crystal  case  method  nearest-neighbour Au–As distance, charge state -1 [angstrom]  off-centre displacement of the Au atom at charge -1 [angstrom]  nearest-neighbour Au–As distance, charge state -2 [angstrom]  off-centre displacement of the Au atom at charge -2 [angstrom]
luzonite-type Ga0.75Al0.25As  Au-on-Al substitution (Au_Al), chemically ordered alloy  r²SCAN  2.50  0.02  2.49  0.02